uncovered (0001) face of cobalt, surface Co atom (bonded to 9 Co, and to 2 C and Co of the adsorbate; 0.3 Å above the adsorbate-free surface's top heavy atom) beside reacted CoCp2 (split into C10H8Co (on Co) and 2 × H (on Co)), coverage 1.19 per nm² by PBEsol ΔSCF on r2SCAN+rVV10 geometries (remark: its lab check passed, but had no case like this; its calibration, in a metal, may not carry over; other products may be lower; about the mean of a spin-split line) -> EB(Co 2p3/2) (EF = 0, calibrated to one experimental line) 778.11 eV
CoSi2(111) (bare, Si-Co-Si termination), Co atom (bonded to 7 C, and to Si of the surface) of intact adsorbed CoCp(CO)2, coverage 0.91 per nm² by RPBE ΔSCF on r2SCAN+rVV10 geometries (remark: its lab check passed, but had no case like this; partly dissociated, with a bond stretched by over 18%; its calibration, in a metal, may not carry over; less sure for a transition metal in a compound) -> EB(Co 2p3/2) (EF = 0, calibrated to one experimental line) 779.58 eV